According to SevenNet-l3i5 (machine-learned potential), TiNbMoPt (space group F-43m) has a longitudinal wave velocity of the polycrystalline aggregate of 4.947 km/s, a polycrystalline transverse sound velocity of 1.913 km/s and a Debye temperature derived from elastic moduli of 255.7 K.

At the DFT-r2SCAN level, Cs2ThCl4I2 (space group No. 12) shows a mean nearest-neighbor distance d_NN(I) of 3.120 Å.

At the DFT-HSE06 level, Cd2SnGeP4 (space group No. 82) ((100) in-plane biaxial strain of +3.6%, no out-of-plane cell relaxation) shows a theoretical E_g of 1.0 eV.

At the DFT-PBEsol level, LuCoH6 (space group No. 166) (biaxial ε_∥ = +1.5%, (0001) plane) shows a ΔE vs. the undeformed cell of 2.052 meV atom⁻¹ and an average in-plane normal stress (+ tensile, − compressive) of 3.194 GPa.

At the WC level, NbTiMn4 (space group No. 216) shows a DOS within ~0.2 eV of E_F of 1.587 states/eV per atom, a near-E_F spin polarization of -3.09 % and a highest spin moment of any atom of 0.321 μ_B.

At the optB88-vdW level, YTiAl (space group No. 129) (cell parameters taken from YHfAl) shows a DOS within ~0.2 eV of E_F of 1.457 states/eV per atom.

According to DFT-r2SCAN, Fe2NiZnN (space group No. 123) has an a of 3.766 Å, a c of 3.811 Å, a crystallographic density D_x of 7.673 g/cm^3, a nearest-neighbor distance averaged over all atoms of 2.044 Å and an avg. distance from Fe to its 2 NNs of 1.883 Å.

As measured, Y2O3 (Ia-3) has a band gap of 5.5 eV. According to DFT-HSE06, Gd2S3-type yttrium oxide has a theoretical E_g of 4.3 eV.

Experiment gives unstrained AgAlS2 (chalcopyrite, I-42d) a = 5.707, c = 10.28 Å (298 K) and a density of 3.94 g/cm³. At the DFT-r2SCAN level, chalcopyrite silver aluminum sulfide (ε_[001] = +1%, uniaxial) shows an a of 5.707 Å, a c of 10.45 Å, a crystallographic density D_x of 3.883 g/cm^3, a nearest-neighbor distance averaged over all atoms of 2.336 Å, a min. S–1NN distance of 2.260 Å and a maximum first-shell S–neighbour separation r_max of 2.565 Å.

According to DFT-r2SCAN, LaLuO3 (space group Pnma) (+1% biaxial strain in the (001) plane) (remark: without LO-TO splitting) has a maximum zone-center phonon frequency (no LO-TO splitting) of 623 cm^-1.

According to DFT-PBEsol, Hf2RhCu (space group No. 123) has a wavenumber of the lowest-lying optical phonon at the Brillouin zone centre (negative if imaginary) of 81.12 cm^-1.

At the LDA (VWN) level, NaAlSe2 (space group No. 164) shows an orientationally averaged effective hole mass (harmonic average) of 0.525 mₑ.

According to DFT-PBEsol, Li5Pt (space group No. 123) has a mean atomic volume of 16 Å3/atom.

At the evGW@r2SCAN level, K4NiSb2S8 (space group No. 2) (cell parameters taken from K4NiP2S8) shows a theoretical lowest direct bandgap of 3.553 eV.

According to PET-MAD-S 1.6 (machine-learned potential), LaIrSb2 (space group No. 129) has a mean atomic volume of 25 Å3/atom.

At the DFT-PBEsol level, SbCrF6 (space group No. 148) shows an average electron effective mass of 0.92 mₑ.